Calculated properties

4H-SiC (P63mc), vanadium (V, which isn't a vacancy) on Si's site, 4H polytype, charge -1, spin 1, on the quasi-cubic site of Si, about C3v symmetry, nucleus: C with 4 Si at 1.90 to 1.91 Å, 3.06 Å from the atom with the most spin
functional: hybrid DFT (HSE06)
principal ¹³C hyperfine value (smallest in size): 0.63 MHz
principal ¹³C hyperfine value (middle in size): -1.40 MHz
principal ¹³C hyperfine value (largest in size): -1.40 MHz
core-polarization part of the isotropic ¹³C hyperfine coupling: 0.17 MHz

C (Fd-3m), B on C's site next to interstitial C, charge 0, spin 1/2, about Cs symmetry, nucleus: C with 3 C at 1.53 to 1.55 Å and 1 B at 1.57 Å, 2.29 Å from the atom with the most spin, mean of 2 alike
functional: hybrid DFT (HSE06)
principal ¹³C hyperfine value (smallest in size): 29.6 MHz
principal ¹³C hyperfine value (middle in size): 30.6 MHz
principal ¹³C hyperfine value (largest in size): 41.7 MHz
core-polarization part of the isotropic ¹³C hyperfine coupling: -3.13 MHz